| Crystal | Symmetry | Theory | Volume [Å³/atom] |
|---|---|---|---|
| Au8Sb | I4/mmm | r2SCAN meta-GGA | 18 |
| TlNbO(P2O7) | P21/c | r2SCAN meta-GGA | 15 |